Computed values

O$_4$PdSr$_2$ [Cmmm] | DFT (r2SCAN) | E$_{form}$ -1.98 eV per atom
Mg$_3$Mn$_3$Se$_4$Te$_2$ [P3m1], +2% biaxial strain in the (0001) plane | CHGNet 0.3.0+D3(BJ) (machine-learned potential) (remark: not the ground state; without LO-TO splitting) | highest Γ-point phonon frequency 242 1/cm
tetragonal Pt$_2$Si | AM05 | DOS within ~0.2 eV of E$_F$ 0.249 states/eV per atom | mean magnitude of the group velocity on the Fermi surface 10.48 10⁵ m/s
Cl$_6$MnNa$_2$Sn [R3] | hybrid DFT (HSE06) | calculated bandgap 3.93 eV
BN [P63/mmc], started as NiAs type | DFT (LDA) | calculated bandgap 1.79 eV; vs measured: BN (hexagonal, P63/mmc): band gap 5.95 eV (single crystal, direct, estimated from experiment)
AsPtSr [P$\bar{6}$m2] | DFT (r2SCAN) | DOS within ~0.2 eV of E$_F$ 0.458 states/eV per atom | mean magnitude of the group velocity on the Fermi surface 6.353 10⁵ m/s | isotropically averaged Drude plasma energy 4.866 eV | Drude plasma frequency for light polarized in the basal plane 5.775 eV | intraband plasma frequency ω$_p$ (E ∥ c) 2.077 eV | ⟨ρλ⟩ (orientational average) 15.23 10⁻¹⁶ Ω m²
LiS$_3$V [P1] | hybrid DFT (HSE06) | volume per atom 23.0 Å³/atom
Cl$_2$F$_4$SrZn$_2$ [Cm] | hybrid DFT (HSE06) | calculated bandgap 6.30 eV
two-layer pseudowollastonite (CaO$_3$Si), +2% biaxial strain in the (001) plane | GW (G0W0@r2SCAN) | calculated bandgap 7.36 eV
NiRu$_5$ [P$\bar{6}$m2] | hybrid DFT (HSE06) | DOS within ~0.2 eV of E$_F$ 0.675 states/eV per atom | isotropic shear modulus μ (Hill approximation) 182.7 GPa | E$_{VRH}$ 462.5 GPa | c$_{11}$ 597.5 GPa | c$_{12}$ 208.5 GPa | c$_{13}$ 178.9 GPa
Al$_2$As$_2$BiGa [Cm] | evGW0@r2SCAN | calculated E$_g$ (direct) 1.154 eV
AlCoNbNi [F$\bar{4}$3m], -1% uniaxial strain along [111] | DFT (r2SCAN) | length of lattice vector a 5.952 Å | D$_{calc}$ 7.483 g/cm3 | ⟨d$_{NN}$⟩ 2.552 Å | min. Ni–1NN distance 2.548 Å | maximum distance from Ni to its first-shell neighbors 2.587 Å | average transverse strain 0.236 %
Si5Ge [P3m1] | DFT (LDA) | volume per atom 19.9 Å³/atom
Al$_5$As$_4$Sb [I$\bar{4}$], +0.8% uniaxial strain along [001] | BLYP | calculated E$_g$ (direct) 2.008 eV
AlGaN$_2$ [R3m] | DFT-PBEsol | volume per atom 10.9 Å³/atom
Cd$_4$MgSe$_5$ [R3m] | HISS | c$_{13}$ 36.64 GPa | c$_{33}$ 87.45 GPa | c$_{44}$ 15.39 GPa | ν$_{VRH}$ 0.351 | aggregate compressional wave velocity V$_P$ 3.877 km s⁻¹ | isotropic aggregate V$_S$ 1.856 km s⁻¹
CoCuGe$_4$Mn$_2$Y$_2$ [C222] | DFT-PBEsol (remark: doubtful) | spin polarization P close to the Fermi level -14.72 %
PtSi$_2$Ti$_2$ [Immm] | HSEsol | DOS within ~0.2 eV of E$_F$ 0.492 states/eV per atom
As$_2$Mo [C2/m], +6.75% shear strain between [001] and [010] | hybrid DFT (HSE06) | DOS within ~0.2 eV of E$_F$ 0.137 states/eV per atom | ΔE vs. the undeformed cell 15.83 meV atom⁻¹ | shear stress 4.391 GPa
stannite Cu$_2$GeHgTe$_4$ | HSE03 | calculated bandgap 0.21 eV
MgCdZn3S5 [R3m] | r2SCAN+D3(BJ) | calculated bandgap 2.31 eV
Cd$_6$SeTe$_5$ [P31m] | PET-MAD-S 1.6 (machine-learned potential) | E$_{form}$ -0.61 eV per atom
HKS [P2$_1$/m] | vdW-DF3-opt1 | volume per atom 21.7 Å³/atom
Ba$_2$OTe [P4/nmm], +4.5% shear strain between [001] and [100] | DFT-PBEsol | ΔE vs. the undeformed cell 2.034 meV atom⁻¹ | shear stress 0.470 GPa
ScSn$_2$ [Cmcm] | DFT (LDA) | lowest optical-branch frequency at the BZ center (negative for an imaginary mode) 61.15 1/cm
K4SSe [R-3m] | hybrid DFT (HSE06) | calculated bandgap 3.06 eV
Ag$_2$AuPd$_5$ [P2/m] | DFT-PBEsol | θ$_D$^el 276.4 K
Co$_4$Ni [Immm] | DFT (r2SCAN) | E$_{form}$ -0.01 eV per atom
PdPt$_3$ [I4/mmm] | MACE-MPA-0 (machine-learned potential) | volume per atom 15.5 Å³/atom
As2SSe2 [C2/m] | rVV10 | volume per atom 24.4 Å³/atom
Ga$_3$RuZn$_2$ [R$\bar{3}$m] | DFT (r2SCAN) | DOS within ~0.2 eV of E$_F$ 0.229 states/eV per atom | isotropically averaged Drude plasma energy 4.135 eV | Drude plasma frequency for light polarized in the basal plane 4.237 eV | intraband plasma frequency ω$_p$ (E ∥ c) 3.924 eV | ⟨ρλ⟩ (orientational average) 19.58 10⁻¹⁶ Ω m² | bulk resistivity × MFP, basal plane 18.77 10⁻¹⁶ Ω m²
Rh$_5$Sn [Cmmm] | BLYP | DOS within ~0.4 eV of E$_F$ 1.417 states/eV per atom